DFT results

## CdHg4SeS3Te (space group C222)
r2SCAN+D3(BJ)-ATM results
remark: doubtful: it includes the strain energy of another functional's geometry
energy of mixing from CdHg4Se4Te and CdHg4S4Te in the I-4m2 structure: 6.797 meV/atom

## Hg4CdSe3STe (space group C2221, no. 20)
r2SCAN+D3(BJ)-ATM results
remark: doubtful: it includes the strain energy of another functional's geometry
energy of mixing from CdHg4Se4Te and CdHg4S4Te in the I-4m2 structure: 5.619 meV/atom

## Hg8Cd2Se3S5Te2 (space group C2, no. 5)
r2SCAN meta-GGA results
energy of mixing from CdHg4Se4Te and CdHg4S4Te in the I-4m2 structure: 9.933 meV/atom